{"compound": "Ru in place of one Si atom 0.4 Å below the Si-terminated NbSi2(10-12) surface", "method": "RPBE on rescaled rev-vdW-DF2 geometries", "remark": "the same calculation in rev-vdW-DF2 missed its lab check on pure metals", "substitution energy (Ru taken from solid Ru, Si returned to solid Si) [eV]": 1.37, "segregation energy (from the like site 4.1 Å deep, negative if this site is favored) [eV]": -0.41}